| formula | space group | case | functional | remark | result | expt. |
|---|---|---|---|---|---|---|
| kyawthuite (BiSbO4) | No. 15 | start: r²SCAN | G₀W₀@r2SCAN | - | least direct gap by G0W0 from r2SCAN 4.65 eV; excess of the least direct gap over the band gap by G0W0 from r2SCAN 0.06 eV | - |
| Pt1 Re1 | No. 123 | - | r2SCAN meta-GGA | - | volume 14.8 Å³ per atom | - |
| Br3 Sc1 | No. 12 | - | r2SCAN+D4 | - | computed band gap 3.23 eV | Br3 Sc1 (R-3): optical gap 3.5 eV (p to d band edge, approximate, optical absorption) |
| Cl1 Mn1 Na2 Sb1 | No. 129 | - | r2SCAN+rVV10, averaged at 300 K | - | mean hole mass 0.48 mₑ | - |
| ordered Zr0.5Ti0.5Nb3 | No. 166 | - | r2SCAN meta-GGA | the magnetic order is undecided | net magnetic moment 0.18 μB per atom | - |
| Hg1 S4 Sn1 Tl2 | No. 121 | - | r2SCAN meta-GGA | - | electronic permittivity 7.32; lowest optical vibration 11 cm⁻¹; highest vibration at Γ, with the longitudinal shift 364 cm⁻¹; largest principal refractive index 2.86; mean Born charge of Sn 3.03 e | - |
| Ba1 H1 O2 Sc1 | No. 123 | - | r2SCAN+rVV10 | - | computed band gap 2.78 eV | - |
| Al1 B2 Mo2 Re1 | No. 119 | - | r2SCAN meta-GGA | - | density 10.18 g/cm³; energy above competing phases 20 meV/atom; cohesive energy 6.25 eV/atom; states at Fermi level 0.41 per eV per atom | - |
| Be1 Cl2 Te1 | No. 119 | - | r2SCAN+rVV10 | - | computed band gap 0.00 eV | - |
| Rh1 Sc1 Zn1 Zr1 | No. 216 | - | DFT (PBEsol) | - | formation energy -0.56 eV per atom | - |
| Nb1 O8 Rb3 | No. 121 | - | r2SCAN meta-GGA | - | formation energy -1.53 eV per atom | - |
| Li3GaAl2O6 | C2/m | gap: G0W0 | the Bethe-Salpeter equation (on r2SCAN's bands, from G0W0's gap) | - | computed photon energy of the first bright exciton (counted from G0W0's gap) 8.20 eV | - |
| As2 La1 | No. 9 | - | r2SCAN meta-GGA | - | electronic permittivity by r2SCAN 16.87 | - |
| Bi2 O4 Pb1 | No. 36 | - | HSE06 hybrid DFT | - | computed band gap 2.66 eV | - |
| WOCl4 | I4 | - | r2SCAN+D4 | - | static dielectric constant 5.6 | - |
| cadmium thiogallate (CdGa2S4) | - | - | HSE06 hybrid DFT | - | net magnetic moment 0.00 μB per atom | - |